{"compound": "ordered HgSe0.2Te0.8", "space_group": "Cm", "system": "Au_Hg center (site 5 of 5), sublattice concentration 1/15", "method": "r²SCAN", "unit-cell edge length a [angstrom]": 7.934, "length of lattice vector b [angstrom]": 4.581, "unit-cell parameter c [angstrom]": 18.83, "⟨dNN⟩ (dopant site, 4-fold coordination) [angstrom]": 2.709, "per-atom volume change ΔV/V0 [%]": -1.366}
{"compound": "Al6TaTi5", "space_group": "Cmmm", "method": "r²SCAN", "unit-cell edge length a [angstrom]": 5.618, "length of lattice vector b [angstrom]": 8.150, "unit-cell parameter c [angstrom]": 8.448}
{"compound": "InZnLaCa", "space_group": "F-43m", "system": "Ga_In center, sublattice concentration 1/8", "method": "r²SCAN", "unit-cell edge length a [angstrom]": 7.619, "⟨dNN⟩ (dopant site, 8-fold coordination) [angstrom]": 3.220, "per-atom volume change ΔV/V0 [%]": -1.082}
{"compound": "ordered In0.375Ga0.125Al0.5P", "space_group": "Pm", "method": "r²SCAN", "unit-cell edge length a [angstrom]": 6.876, "length of lattice vector b [angstrom]": 3.965, "unit-cell parameter c [angstrom]": 13.07}